Simulation summary

## triclinic Ti4Ta4CrMo in P-1
LDA results
remark: doubtful: it includes the strain energy of another functional's geometry
excess enthalpy over a mechanical mixture of C2/m Ti2Ta2Mo and C2/m Ti2Ta2Cr: 6.040 meV per atom